DFT results

Task: estimate the DFT (r2SCAN) result for strontium molybdenum trioxide (SrMoO3) (space group Pnma).
Answer: magnetic moment per atom 0.00 μB per atom

Q: What does TDDFT on the F centre (PBE0, in an embedded cluster) give for matlockite-type barium chlorofluoride (space group P4/nmm)?
A: The mean F-band absorption energy E_abs from time-dependent DFT is 2.73 eV, the photon energy hν of the lowest F-centre band component (TDDFT) is 2.56 eV and the TD-DFT splitting of the F-centre absorption band is 0.51 eV.

Q: What does the study of adsorption in BEEF-vdW (on RPBE's structures) give for the (01-12) surface of ZnSnBiAs (space group R3m)?
A: The BEEF-vdW ensemble uncertainty in the O adsorption energy is 0.18 eV.

Task: estimate the DFT (r2SCAN) result for ScTaN2 (space group P63/mmc).
Answer: ρ_calc 9.83 g/cm³, signed distance to the hull of all other phases (positive above) -77 meV per atom, cohesive energy per atom 7.26 eV per atom and DOS at E_F 0.01 per eV per atom

Task: estimate the DFT (r2SCAN) result for LuFe4Ge2 (space group Pnnm) (ISPIN = 1).
Answer: formation energy from the elements 0.08 eV per atom

Task: estimate the DFT (r2SCAN) result for Ca2Cu2Ag(111) (space group Cmmm).
Answer: work function φ 3.12 eV

Q: What does r2SCAN+rVV10 give for the (103) surface of Ag2HgSiTe4 (space group I-4)?
A: The surface energy γ is 0.42 J m-2.

Task: estimate the DFT (r2SCAN) result for ZrMoN (space group P4/nmm).
Answer: atomic volume 13.4 Å³/atom

Q: What does r2SCAN+rVV10 give for La6NbO12 (space group R-3)?
A: The ρ_calc is 6.14 g/cm³, the signed distance to the hull of all other phases (positive above) is 57 meV per atom, the cohesive energy per atom is 7.02 eV per atom and the DOS at E_F is 0.51 per eV per atom.

Q: What does r2SCAN+rVV10 give for CoIn24As7Te24 (space group P1)?
A: The bulk modulus B_0 is 32 GPa.

Q: What does r2SCAN+U, at the ground state's structure give for C-type gadolinium sesquioxide?
A: The estimated E_C − E_5d(Ce³⁺) is 0.36 eV.

Q: What does r2SCAN+rVV10 give for PrCr2Si2C (space group P4/mmm)?
A: The atomic volume is 14.6 Å³/atom.